Computed values

1. Ba3BiO6 (P21/c): r2SCAN+rVV10 net magnetic moment 0.10 μB/atom
2. CsBaBi (#216): r2SCAN+rVV10 net magnetic moment 0.00 μB/atom
3. CdGaPS (#160): r²SCAN net magnetic moment 0.00 μB/atom
4. ordered K1.5Li1.5P (#156): r²SCAN net magnetic moment 0.00 μB/atom